DFT results

According to r2SCAN, a nanosheet of Ni5GaSe2 has a lattice constant a of 3.557 Å and a height between the outermost atoms of 6.483 Å.